First-principles data

r2SCAN+rVV10 run on O vacancy with added 2 H near the interface of amorphous Al2O3 on SnO(001), depth in SnO = 2.7 Å, relative to interface 1 (remark: one site in one model; shallow levels aren't counted; the passivant doesn't stay bonded at the defect; includes a wider rearrangement of the stack) finished: defect charge q stable over the whole SnO bandgap = 4 e